Calculated properties

formula	functional	remark	electron barrier [eV]	hole barrier [eV]
Ta$_{2}$AlC(0001) [P6$_{3}$/mmc] deposited on BAs(110) [F$\bar{4}$3m]	r2SCAN+rVV10 with HSE06 band edges	this method failed a lab check: a barrier's change between two metals on one substrate	1.12	0.632